- Ca$_{2}$Fe$_{3}$B$_{5}$ in C2, no. 5: DFT-r2SCAN magnetic moment per atom 0.0 μB per atom
- CsSr$_{2}$PuO$_{5}$ in Immm, no. 71: DFT-r2SCAN magnetic moment per atom 0.0 μB per atom